| Compound | Space group | Case | Functional | Result |
|---|---|---|---|---|
| Al4P2AsSb | Pmm2 | at 3 GPa | DFT-PBEsol | average volume per atom 22 Å3/atom |
| Cd1 O4 Zn3 | Pm | biaxially strained by +1.5% in the (001) plane | PET-MAD-S 1.6 (machine-learned potential) | total energy per atom referenced to zero strain 2.740 meV atom⁻¹; half-trace of the in-plane stress tensor (compression negative) 2.304 GPa |